DFT results

FeSi-type ruthenium monosilicide (space group P2_13, no. 198), As_Si, site fraction 1/16 by revTPSS (remark: doubtful: it includes the strain energy of another functional's geometry) → substitution energy 1.45 eV